DD-r²SCAN run on α-quartz silicon dioxide in P3₂21, substitutional gallium on the silicon site paired with substitutional zirconium on the silicon site, spin state with total moment 2 μB for defect charge +1 and 1 μB for defect charge 0, metastable form of the defect at charge +1 (remark: the same atoms are lower as another defect; such values missed their lab check) finished: full width at half maximum of the emission band at 0 K for electron capture at charge +1 = 0.65 eV